pair of neutral Mg and Y atoms in vacuum, lowest electronic state found / scalar-relativistic r2SCAN / HOMO energy at 1.8 Å -3.30 eV / HOMO energy at 2 Å -3.39 eV / HOMO energy at 2.2 Å -3.46 eV / HOMO energy at 2.4 Å -3.41 eV / HOMO energy at 2.6 Å -3.49 eV / HOMO energy at 2.8 Å -3.30 eV
pair of neutral Pt and Pb atoms in vacuum, lowest electronic state found / scalar-relativistic r2SCAN / HOMO energy at 1 Å -6.06 eV / HOMO energy at 1.1 Å -6.04 eV / HOMO energy at 1.2 Å -5.43 eV / HOMO energy at 1.3 Å -4.85 eV / HOMO energy at 1.4 Å -4.31 eV / HOMO energy at 1.5 Å -4.00 eV
isolated atom of thallium, lowest spin-unrestricted state found / scalar-relativistic r2SCAN / highest occupied orbital energy -2.89 eV
pair of neutral V and Se atoms in vacuum, lowest electronic state found / scalar-relativistic r2SCAN / HOMO energy at 0.6 Å -3.72 eV / HOMO energy at 0.7 Å -3.50 eV / HOMO energy at 0.8 Å -3.36 eV / HOMO energy at 0.9 Å -3.44 eV / HOMO energy at 1 Å -3.62 eV / HOMO energy at 1.1 Å -3.89 eV
pair of neutral He and Ge atoms in vacuum, lowest electronic state found / scalar-relativistic r2SCAN / HOMO energy at 0.7 Å -5.84 eV / HOMO energy at 0.8 Å -5.60 eV / HOMO energy at 0.9 Å -5.42 eV / HOMO energy at 1 Å -5.26 eV / HOMO energy at 1.1 Å -5.11 eV / HOMO energy at 1.2 Å -4.98 eV
pair of neutral Sr and Xe atoms in vacuum, lowest electronic state found / scalar-relativistic r2SCAN / HOMO energy at 1.4 Å -3.18 eV / HOMO energy at 1.5 Å -3.12 eV / HOMO energy at 1.6 Å -3.12 eV / HOMO energy at 1.8 Å -3.04 eV / HOMO energy at 2 Å -2.97 eV / HOMO energy at 2.2 Å -2.96 eV
pair of neutral H and Pd atoms in vacuum, lowest electronic state found / scalar-relativistic r2SCAN / HOMO energy at 0.05 Å -4.78 eV / HOMO energy at 0.07 Å -4.76 eV / HOMO energy at 0.1 Å -4.76 eV / HOMO energy at 0.125 Å -4.79 eV / HOMO energy at 0.15 Å -4.82 eV / HOMO energy at 0.2 Å -4.84 eV
pair of neutral He and Ba atoms in vacuum, lowest electronic state found / scalar-relativistic r2SCAN / HOMO energy at 0.35 Å -3.21 eV / HOMO energy at 0.4 Å -3.14 eV / HOMO energy at 0.45 Å -3.08 eV / HOMO energy at 0.5 Å -3.05 eV / HOMO energy at 0.6 Å -3.00 eV / HOMO energy at 0.7 Å -2.31 eV
pair of neutral Cs and Ta atoms in vacuum, lowest electronic state found / scalar-relativistic r2SCAN / HOMO energy at 2.6 Å -3.06 eV / HOMO energy at 2.8 Å -2.92 eV
pair of neutral Al and Br atoms in vacuum, lowest electronic state found / scalar-relativistic r2SCAN / HOMO energy at 1.8 Å -5.23 eV / HOMO energy at 2 Å -5.60 eV
pair of neutral Se and Ba atoms in vacuum, lowest electronic state found / scalar-relativistic r2SCAN / HOMO energy at 0.3 Å -3.95 eV / HOMO energy at 0.35 Å -2.95 eV / HOMO energy at 0.4 Å -4.10 eV / HOMO energy at 0.45 Å -3.37 eV / HOMO energy at 0.5 Å -3.41 eV / HOMO energy at 0.6 Å -3.28 eV
pair of neutral Ar and Mn atoms in vacuum, lowest electronic state found / scalar-relativistic r2SCAN / HOMO energy at 0.2 Å -4.03 eV / HOMO energy at 0.25 Å -4.88 eV / HOMO energy at 0.3 Å -4.02 eV / HOMO energy at 0.35 Å -3.50 eV / HOMO energy at 0.4 Å -3.82 eV / HOMO energy at 0.45 Å -3.85 eV